Compound & Symmetry & Case & Functional & Remark & Result \\
\hline
trigonal ordered Cd₀.₂₅Zn₀.₇₅S₀.₅Se₀.₅ & No. 156 & pressurized to 6 GPa & DFT-PBE & doubtful & mean high-frequency relative permittivity 6.709 \\
trigonal ordered Mg₀.₅Cd₀.₅Se & No. 156 & - & DFT-PBE & doubtful & mean high-frequency relative permittivity 5.840; long-wavelength index of refraction (isotropic average) 2.417 \\